First-principles data

compound & space group & case & functional & calculated E$_g$ [eV] & expt. \\
\hline
HgCd$_2$S$_2$Se & P3m1 & fixed HgZn$_2$S$_2$Se cell & DFT (LDA) & 0.25 & - \\
cadmium tin telluride (CdSn$_3$Te$_4$) & P-43m & fixed CdZn$_3$Te$_4$ cell & DFT-PBEsol & 0.00 & CdSn3Te4 (rock salt, Fm-3m): optical gap 0.8 eV (film, direct, optical transmittance) \\